{"compound": "F at the Σ3 (111)[1-10] symmetric tilt grain boundary of bcc Mo", "system": "one impurity atom per 0.69 nm²", "method": "RPBE", "remark": "only its sign in r2SCAN was checked against measurements", "Rice-Wang strengthening energy per solute atom (positive = strengthening, negative = embrittling), solute in its most stable site on either fracture surface [eV]": -3.45}
{"compound": "Cl-doped Σ9 (221)[1-10] symmetric tilt grain boundary of fcc Cu", "system": "one impurity atom per 0.77 nm²", "method": "RPBE", "remark": "only its sign in r2SCAN was checked against measurements", "Δ(2γ_int) per solute atom in the Rice-Wang model, solute in the as-cleaved position (negative = embrittling) [eV]": -2.69}
{"compound": "P substituting for Al at the Σ3 (112)[1-10] symmetric tilt grain boundary in NiAl with the CsCl structure", "system": "one impurity atom per 0.80 nm²", "method": "RPBE", "remark": "not checked against measurements", "Rice-Wang strengthening energy per solute atom (positive = strengthening, negative = embrittling), solute in its most stable site on either fracture surface [eV]": -1.24}
{"compound": "Co_Ni substitutional defect at the (110) twin boundary in MnP-type NiSi", "system": "one impurity atom per 0.68 nm²", "method": "RPBE", "remark": "not checked against measurements; the fracture surfaces are metastable", "Rice-Wang strengthening energy per solute atom (positive = strengthening, negative = embrittling), solute in its most stable site on either fracture surface [eV]": 0.09}
{"compound": "boron segregated at the Ru(0001)∥N-terminated WC-type TaN(0001) coincidence interface", "system": "interfacial solute density of one atom per 1.01 nm², 16:13 surface cells in coincidence at 13.9°, TaN side strained by 2.2% and 2.2%", "method": "RPBE", "remark": "the same calculation in r2SCAN missed its lab check; an idealized interface, with no sites tried inside the TaN; the fracture surfaces are metastable", "effect of solute on work of separation, per solute atom, Rice-Wang (positive = cohesion-enhancing, negative = embrittling), TaN-side fracture surface carrying the solute [eV]": -1.31}
{"compound": "Ni at the coincidence interface of Cu(111) with Ta-terminated WC-type TaN(0001)", "system": "one solute atom per 0.66 nm², matched at 4:3 surface cells, rotated by 30°, TaN strained by -0.6% and -0.6%", "method": "PBEsol", "remark": "the same calculation in r2SCAN missed its lab check; an idealized interface, with no sites tried inside the TaN; the conductor would break within itself first", "effect of solute on work of separation, per solute atom, Rice-Wang (positive = cohesion-enhancing, negative = embrittling), TaN-side fracture surface carrying the solute [eV]": 0.14}
{"compound": "N at the coincidence interface between Ir(111) and bilayer graphene", "system": "0.83 nm² per solute atom, 13:16 coincidence of surface unit cells, 13.9° in-plane rotation, strain in graphene of -0.5% and -0.5%", "method": "r²SCAN+rVV10", "remark": "the same calculation in r2SCAN missed its lab check; an idealized interface, with no sites tried inside the graphene", "Rice-Wang strengthening energy per solute atom (negative if embrittling) with the solute on the graphene fracture surface [eV]": 4.62, "change in the work of separation per area (solute on the graphene fracture surface) [J/m²]": 0.89}
{"compound": "cobalt at the Σ7 (21-30)[0001] symmetric tilt grain boundary in hcp ruthenium", "system": "one impurity atom per 0.61 nm²", "method": "r2SCAN", "remark": "only its sign was checked against measurements; the host has moments that may be an artifact", "Rice-Wang strengthening energy per solute atom (positive = strengthening, negative = embrittling), solute in its most stable site on either fracture surface [eV]": -0.40, "work of separation with solute minus that without, per area (solute at the most stable site of either fracture surface) [J/m2]": -0.11}